First-principles data

Formula, Symmetry, Case, Method, Hole mass (harmonic mean over directions) [m_e], Energy relative to the unstrained cell [meV/atom], "Mean in-plane stress, positive in tension [GPa]"
MgCd2ZnTe4, R3m, -1.5% biaxial strain in the (0001) plane, DFT-r2SCAN, 0.322, 3.808, -1.163